First-principles data

According to DFT (r2SCAN), a (1 0 2)-oriented surface of tetragonal ordered In0.5Ga0.5Sb (space group I-42d) has a surface formation energy of 0.5 J/m2.
According to hybrid DFT (HSE06), Ag2HfO3 (space group C2/m) has a calculated direct gap E_g^dir of 2.77 eV and a bandgap calculated with spin–orbit coupling (SOC) of 2.68 eV.
According to r2SCAN+rVV10, monoclinic lead hafnium titanium oxide (PbHfTi2O8) (space group C2/c) has a bulk modulus B of 167 GPa.
At the DFT (r2SCAN) level, a (1 0 -1)-oriented surface of monoclinic Hf2ZrTa2Fe2Os5Ir3Al5 (space group C2) (non-spin-polarized) shows a surface formation energy of 3.0 J/m2.